Relaxed structures from a DFT study of these cases:
- bulk polar (Pca21) ZrO2; stress-free
- bulk bcc W; stress-free
- a shorted capacitor of polar (Pca21) ZrO2 (001) between W(110) electrodes; 8 cation planes thick, bcc W strained to fit the film, abrupt single-domain model

They can include metastable forms, forms that only their symmetry keeps from distorting, and reference structures, such as a clean host or a free molecule. Many lattices were held, and may come from another functional. Learned potentials proposed many of the starting structures, and made any amorphous part.

A periodic stack of film and electrode (3 F, 93 O, 55 W and 48 Zr atoms), relaxed in r2SCAN+rVV10 with its third lattice vector free:
199
Lattice="5.2694 0 0 0 15.1772 0 -1.9962 4.3857 31.8118" pbc="T T T"
Zr 5.123 15.067 -0.003
O 3.342 6.058 0.637
O 3.43 0.988 0.74
O 0.789 1.536 0.746
O 0.702 6.63 0.688
O 0.776 11.655 0.75
O 3.381 11.124 0.817
O 3.986 3.591 1.092
O 1.335 4.038 1.06
O 3.941 8.634 1.153
O 1.31 9.086 1.188
O 4.029 13.698 1.184
O 1.411 14.127 1.171
Zr 0.079 2.609 2.441
Zr 2.7 5.009 2.412
Zr 0.07 7.682 2.466
Zr 2.705 10.039 2.502
Zr 0.115 12.693 2.482
Zr 2.748 15.116 2.484
O 4.506 0.949 3.231
O 1.86 1.616 3.207
O 4.472 5.987 3.163
O 1.844 6.669 3.187
O 4.496 11.04 3.246
O 1.862 11.712 3.26
O 3.754 3.63 3.675
O 1.125 3.987 3.669
O 3.771 8.665 3.726
O 1.131 9.031 3.738
O 3.782 13.74 3.734
O 1.147 14.097 3.726
Zr 2.411 2.621 4.995
Zr -0.239 4.981 4.98
Zr 2.396 7.672 5.017
Zr -0.228 10.043 5.037
Zr 2.416 12.744 5.033
Zr -0.217 15.096 5.023
O 3.276 0.927 5.729
O 0.648 1.623 5.729
O 3.267 5.972 5.709
O 0.622 6.678 5.707
O 3.272 11.037 5.747
O 0.64 11.74 5.75
O 3.99 3.608 6.25
O 1.35 3.999 6.248
O 3.977 8.659 6.277
O 1.347 9.045 6.28
O 3.99 13.731 6.283
O 1.354 14.115 6.282
Zr 0.104 2.626 7.543
Zr 2.734 4.975 7.542
Zr 0.093 7.671 7.553
Zr 2.729 10.035 7.561
Zr 0.099 12.74 7.565
Zr 2.736 15.109 7.559
O 4.507 5.963 8.246
O 1.878 6.687 8.237
O 1.874 1.636 8.262
O 4.508 11.028 8.26
O 1.874 11.746 8.265
O 4.517 16.096 8.252
O 3.796 3.602 8.813
O 1.163 4 8.817
O 3.792 8.66 8.818
O 1.155 9.048 8.818
O 3.794 13.73 8.823
O 1.161 14.117 8.822
Zr 2.407 2.629 10.101
Zr -0.232 4.974 10.095
Zr 2.401 7.672 10.088
Zr -0.231 10.038 10.09
Zr 2.406 12.741 10.092
Zr -0.225 15.109 10.092
O 0.627 1.645 10.795
O 3.251 5.951 10.768
O 0.612 6.702 10.759
O 3.253 11.02 10.778
O 0.617 11.759 10.779
O 3.256 16.08 10.768
O 3.98 3.596 11.373
O 1.341 4.007 11.383
O 3.973 8.659 11.357
O 1.335 9.056 11.358
O 3.976 13.728 11.363
O 1.343 14.12 11.36
Zr 2.753 4.989 12.638
Zr 0.104 7.679 12.625
Zr 2.733 10.025 12.616
Zr 0.102 12.752 12.62
Zr 2.739 15.104 12.62
Zr 0.127 2.634 12.652
O 1.922 6.744 13.245
O -0.71 5.924 13.259
O -0.756 11.023 13.287
O 1.885 11.765 13.279
O -0.72 16.058 13.274
O 1.935 16.857 13.283
O 3.844 3.588 13.926
O 3.803 8.653 13.895
O 1.168 9.077 13.91
O 3.811 13.721 13.915
O 1.182 14.13 13.899
O 1.212 4.038 13.962
Zr 2.372 7.707 15.149
Zr -0.264 10.07 15.141
Zr 2.395 12.68 15.137
Zr -0.237 15.096 15.13
Zr 2.417 2.644 15.17
Zr -0.249 4.998 15.166
O 3.214 5.94 15.679
O 0.594 6.742 15.69
O 0.63 16.872 15.683
O 3.199 10.964 15.787
O 0.57 11.779 15.789
O 3.302 16.1 15.805
O 1.337 14.038 16.45
O 3.904 3.675 16.526
O 3.937 8.63 16.465
O 1.24 9.132 16.5
O 3.913 13.751 16.497
O 1.275 3.963 16.632
Zr 2.666 5.105 17.64
Zr 0.038 2.569 17.653
Zr 0.149 7.771 17.681
Zr 2.753 9.834 17.732
Zr 0.122 12.89 17.698
Zr 2.678 15.054 17.677
F -0.495 5.761 17.889
O 2.098 7.045 17.955
F 4.124 11.324 18.127
O 0.767 15.892 18.067
F 3.24 17.049 18.107
O 1.473 11.419 18.505
W 2.134 7.295 20.062
W 0.695 15.552 20.094
W -0.812 8.659 20.246
W 1.526 10.038 20.218
W 1.33 12.81 20.212
W -0.321 5.895 20.267
W -1.193 11.438 20.341
W 3.654 14.187 20.259
W 3.159 16.961 20.301
W 0.238 3.18 20.396
W 2.603 4.503 20.381
W 1.163 5.263 22.433
W 3.567 6.601 22.41
W 0.71 7.969 22.392
W 3.074 9.332 22.389
W 0.23 10.74 22.393
W 2.631 12.105 22.402
W -0.222 13.52 22.405
W 2.131 14.884 22.404
W -0.732 16.256 22.438
W -1.229 3.838 22.492
W 1.661 17.598 22.451
W 2.586 4.524 24.649
W -0.288 5.925 24.625
W 2.119 7.3 24.612
W -0.734 8.667 24.585
W 1.676 10.038 24.601
W -1.191 11.417 24.592
W 1.198 12.804 24.58
W 3.588 14.189 24.589
W 0.7 15.561 24.636
W 3.091 16.933 24.657
W 0.215 18.332 24.654
W 1.126 5.231 26.837
W 3.553 6.617 26.805
W 0.692 7.977 26.824
W 3.114 9.349 26.828
W 0.254 10.719 26.766
W 2.67 12.1 26.766
W -0.229 13.479 26.778
W 2.14 14.858 26.811
W -1.282 3.83 26.853
W -0.734 16.272 26.866
W 1.615 17.602 26.904
W 2.422 4.598 28.931
W 1.702 10.11 28.935
W 1.228 12.67 28.853
W -1.558 14.199 28.878
W -0.492 5.936 29.007
W -0.632 8.8 28.984
W -1.213 11.41 29.02
W 0.081 18.41 29.005
W 2.088 7.171 29.051
W 0.869 15.402 29.081
W 3.12 16.738 29.085
O -1.366 7.496 30.371
O 1.235 8.599 30.401
O -1.42 12.932 30.543
O 1.557 18.697 30.504
O 1.155 13.815 30.577
O -1.187 17.819 30.6
Zr 3.006 9.424 31.726
Zr 0.348 12.127 31.732
Zr 0.419 6.945 31.76
Zr 2.986 14.468 31.789
Zr 0.493 17.1 31.764

A periodic stack of film and electrode (3 F, 93 O, 55 W and 48 Zr atoms), relaxed in r2SCAN+rVV10 with its third lattice vector free:
199
Lattice="5.2694 0 0 0 15.1772 0 -2.5061 -2.414 31.9568" pbc="T T T"
Zr 2.523 12.724 0.055
O 0.722 6.707 0.581
O 3.397 0.97 0.667
O 0.758 1.586 0.673
O 3.366 6.061 0.731
O 3.494 11.134 0.785
O 0.752 11.751 0.887
O 1.426 9.109 1.043
O 1.363 4.08 1.148
O 3.994 3.605 1.152
O 4.068 8.706 1.177
O 4.035 13.736 1.236
O 1.426 14.181 1.198
Zr 2.776 -0.037 2.527
Zr 0.136 2.658 2.47
Zr 2.755 4.979 2.5
Zr 0.138 7.681 2.455
Zr 2.784 10.07 2.498
Zr 0.156 12.758 2.571
O 1.917 6.709 3.147
O 4.566 0.954 3.185
O 1.924 1.684 3.173
O 4.553 5.996 3.175
O 4.526 11.073 3.269
O 1.936 11.761 3.261
O 3.842 3.628 3.735
O 1.198 4.024 3.736
O 3.83 8.686 3.726
O 1.189 9.074 3.682
O 3.835 13.776 3.778
O 1.22 14.161 3.77
Zr 2.448 2.651 5.045
Zr -0.191 5.005 5.038
Zr 2.449 7.698 5.015
Zr -0.182 10.06 5.043
Zr -0.182 -0.045 5.057
Zr 2.467 12.764 5.074
O 3.302 0.936 5.711
O 0.675 1.673 5.718
O 3.298 5.983 5.694
O 0.668 6.722 5.691
O 0.677 11.779 5.732
O 3.323 11.05 5.753
O 4.017 3.624 6.292
O 1.382 4.035 6.293
O 4.021 8.671 6.279
O 1.395 9.079 6.264
O 4.029 13.754 6.31
O 1.389 14.149 6.306
Zr 2.781 -0.05 7.59
Zr 0.151 2.657 7.588
Zr 2.785 4.999 7.583
Zr 0.147 7.7 7.568
Zr 2.784 10.055 7.577
Zr 0.149 12.764 7.589
O 4.573 0.929 8.238
O 1.934 1.677 8.249
O 4.572 5.975 8.23
O 1.936 6.726 8.226
O 1.936 11.783 8.246
O 4.566 11.038 8.251
O 3.858 3.622 8.843
O 1.225 4.034 8.848
O 3.853 8.674 8.826
O 1.216 9.08 8.819
O 3.853 13.747 8.839
O 1.218 14.148 8.837
Zr -0.176 -0.047 10.118
Zr 2.455 2.658 10.134
Zr -0.183 4.997 10.129
Zr 2.453 7.699 10.109
Zr -0.18 10.055 10.108
Zr 2.458 12.767 10.112
O 0.658 6.738 10.746
O 3.296 0.917 10.757
O 0.666 1.686 10.774
O 3.294 5.964 10.758
O 3.301 11.033 10.765
O 0.663 11.793 10.756
O 4.018 3.613 11.394
O 1.381 4.039 11.407
O 4.019 8.673 11.366
O 1.383 9.087 11.363
O 4.019 13.744 11.372
O 1.39 14.151 11.367
Zr 2.794 -0.046 12.645
Zr 0.158 7.696 12.644
Zr 2.794 10.049 12.635
Zr 0.155 12.766 12.626
Zr 0.174 2.655 12.674
Zr 2.809 5.009 12.671
O -0.653 0.884 13.246
O -0.649 5.932 13.248
O 1.979 6.774 13.233
O 1.982 1.712 13.272
O -0.687 11.026 13.267
O 1.944 11.796 13.26
O 1.241 -1.029 13.893
O 3.901 3.602 13.946
O 3.865 8.664 13.907
O 1.228 9.105 13.909
O 3.874 13.724 13.92
O 1.267 4.057 13.983
Zr -0.182 -0.087 15.141
Zr 2.438 12.715 15.146
Zr 2.458 2.679 15.21
Zr -0.185 5.008 15.206
Zr 2.415 7.75 15.164
Zr -0.208 10.073 15.164
O 3.334 0.917 15.719
O 0.674 1.693 15.712
O 3.26 5.972 15.67
O 0.638 6.776 15.668
O 3.24 10.976 15.74
O 0.619 11.793 15.789
O 1.358 -1.125 16.432
O 3.949 3.693 16.505
O 3.971 8.651 16.478
O 1.282 9.152 16.493
O 3.941 13.779 16.501
O 1.321 3.983 16.644
Zr 2.704 -0.048 17.648
Zr 0.016 2.522 17.642
Zr 2.773 5.163 17.639
Zr 0.159 7.727 17.674
Zr 2.828 9.902 17.734
Zr 0.093 12.833 17.69
O -0.499 5.818 18.028
O 2.125 7.079 17.984
O 0.745 0.655 18.09
O 3.326 1.835 18.145
O -1.123 11.33 18.193
O 1.49 11.419 18.592
W 0.71 0.357 20.094
W -0.362 5.816 20.087
W 2.134 7.312 20.069
W 3.2 1.822 20.152
W -1.191 11.428 20.235
W 1.333 12.812 20.233
W 3.652 -0.992 20.266
W -0.807 8.648 20.262
W 1.536 10.014 20.251
W 0.251 3.162 20.412
W 2.591 4.517 20.397
W -0.222 -1.668 22.393
W 2.162 -0.284 22.38
W -0.717 1.07 22.422
W 1.674 2.416 22.445
W 1.184 5.262 22.435
W -1.698 6.595 22.409
W 0.693 7.934 22.373
W 3.071 9.33 22.394
W 0.224 10.742 22.394
W 2.623 12.107 22.403
W -1.207 3.841 22.463
W -1.687 -0.995 24.59
W 0.722 0.377 24.599
W 3.123 1.761 24.612
W 0.244 3.152 24.633
W 2.622 4.516 24.64
W -0.253 5.905 24.628
W 2.147 7.279 24.609
W -0.732 8.663 24.582
W 1.651 10.03 24.583
W -1.221 11.424 24.583
W 1.184 12.809 24.573
W -0.244 -1.684 26.781
W 2.151 -0.315 26.794
W -0.701 1.084 26.797
W 1.669 2.449 26.845
W -1.186 3.848 26.849
W -1.69 6.589 26.822
W 0.69 7.962 26.807
W 3.077 9.348 26.769
W 0.221 10.744 26.776
W 2.592 12.111 26.779
W 1.207 5.202 26.862
W -1.257 11.434 28.813
W -1.668 -1.055 28.901
W -2.07 1.782 28.863
W -0.774 8.712 28.878
W 0.673 0.291 28.953
W 2.761 4.407 29.022
W -0.202 5.804 29.006
W 2.092 7.4 28.96
W 1.566 10.021 28.963
W 1.223 12.869 29.017
W 0.36 3.144 29.118
O 0.701 1.705 30.624
O 1.091 6.544 30.586
O 1.154 11.513 30.625
F -2.005 1.017 30.87
F -0.762 8.478 30.947
F -1.606 11.128 30.888
Zr -0.077 0.212 31.929
Zr 2.457 2.686 31.868
Zr 0.016 5.286 31.916
Zr 2.605 7.743 31.915
Zr 2.546 12.711 31.945
